First-principles data

crystal & space group & method & remark & enthalpy of formation [eV atom⁻¹] \\
\hline
Au$_2$CO$_3$ & P2$_1$/m, No. 11 & rev-vdW-DF2 & - & -0.55 \\
TlSnBi & I4mm & PBEsol+D3 & doubtful: it relaxed to a cell whose proportions differ from the given one's by over 8% & 0.01 \\